Calculated properties

With r2SCAN meta-GGA, we obtain for an extra He atom in amorphous Ti35Al15N50 (in one cell, at the highest saddle of the easiest endless path, with nearby atoms Ti 1.81, Ti 1.93, N 2.02, N 2.08 Å away) (remark: a learned potential made the glass; no mode is imaginary here, as the unstable one also moves the host) a He vibrational frequency (frozen host, lowest of three modes) of 421 cm-1, a rigid-host ν_vib(He) for the middle of the three modes of 785 cm-1 and a wavenumber of the highest of three localised helium modes in a rigid host of 908 cm-1.